Calculated properties

Chevrel-phase YMo6S8 in R-3 by r²SCAN → (ρλ)_max (worst transport axis) 97.7 ×10⁻¹⁶ Ω m²
CaHfPt$_2$ in P4/mmm, No. 123 by r²SCAN → (ρλ)_max (worst transport axis) 12.6 ×10⁻¹⁶ Ω m²
CuAuSb$_2$ in Amm2, No. 38 by r²SCAN → (ρλ)_max (worst transport axis) 44.1 ×10⁻¹⁶ Ω m²
CaIrAl$_4$ in Pmma, No. 51 by r²SCAN → (ρλ)_max (worst transport axis) 31.6 ×10⁻¹⁶ Ω m²
Y3ZrSb4 in Cmmm by r2SCAN+rVV10 → (ρλ)_max (worst transport axis) 28.6 ×10⁻¹⁶ Ω m²
GdURu$_2$ in P4/mmm, No. 123 by r²SCAN → (ρλ)_max (worst transport axis) 24.8 ×10⁻¹⁶ Ω m², transport spin polarization P$_t$ -40 %
Sc$_3$RhGa$_5$ in P-62m, No. 189 by r²SCAN → (ρλ)_max (worst transport axis) 24.0 ×10⁻¹⁶ Ω m²
TaNb$_2$Au$_2$ in I4/mmm, No. 139 by r²SCAN → (ρλ)_max (worst transport axis) 19.4 ×10⁻¹⁶ Ω m²
Ga$_3$Al in Cmmm, No. 65 by r²SCAN → (ρλ)_max (worst transport axis) 6.11 ×10⁻¹⁶ Ω m²
BaAg$_2$Si$_2$ in P4/nmm, No. 129 by r²SCAN → (ρλ)_max (worst transport axis) 27.0 ×10⁻¹⁶ Ω m²
Pd4Au3Bi2 in C2/m by r²SCAN → (ρλ)_max (worst transport axis) 20.7 ×10⁻¹⁶ Ω m²
Mn$_2$Co$_2$NiRhGa$_2$ in P-4m2, No. 115 by r²SCAN → (ρλ)_max (worst transport axis) 14.4 ×10⁻¹⁶ Ω m², transport spin polarization P$_t$ 71 %
Sc4NCl6 in Pbam by r²SCAN → (ρλ)_max (worst transport axis) 459 ×10⁻¹⁶ Ω m²
Ba$_3$Bi$_5$ in Fdd2, No. 43 by r2SCAN+rVV10 → (ρλ)_max (worst transport axis) 88.0 ×10⁻¹⁶ Ω m²
La$_6$PtAg$_5$ in Cmmm, No. 65 by r²SCAN → (ρλ)_max (worst transport axis) 19.9 ×10⁻¹⁶ Ω m²
Y$_2$NiZn$_2$ in C2/m, No. 12 by r²SCAN → (ρλ)_max (worst transport axis) 26.1 ×10⁻¹⁶ Ω m²
MnIr$_3$ in C2/m, No. 12 by r²SCAN → (ρλ)_max (worst transport axis) 17.3 ×10⁻¹⁶ Ω m²
BaY5Ag6 in Cmmm by r²SCAN → (ρλ)_max (worst transport axis) 18.6 ×10⁻¹⁶ Ω m²
Ba2Pd4CuGe3 in P-4m2 by r²SCAN → (ρλ)_max (worst transport axis) 32.5 ×10⁻¹⁶ Ω m²
HfNb$_3$Ga$_2$C$_2$ in P3m1, No. 156 by r²SCAN → (ρλ)_max (worst transport axis) 28.1 ×10⁻¹⁶ Ω m²
La$_2$FeAl in Cm, No. 8 by r²SCAN → (ρλ)_max (worst transport axis) 50.7 ×10⁻¹⁶ Ω m², transport spin polarization P$_t$ 27 %
BaAg$_2$GaSe$_4$ in I222, No. 23 by r2SCAN+rVV10 → (ρλ)_max (worst transport axis) 52.4 ×10⁻¹⁶ Ω m²
Ta$_2$CoAu in P4mm, No. 99 by r²SCAN → (ρλ)_max (worst transport axis) 59.2 ×10⁻¹⁶ Ω m²
Rb2CuCrS4 in Fddd by r2SCAN+rVV10 → (ρλ)_max (worst transport axis) 418 ×10⁻¹⁶ Ω m², transport spin polarization P$_t$ 100 %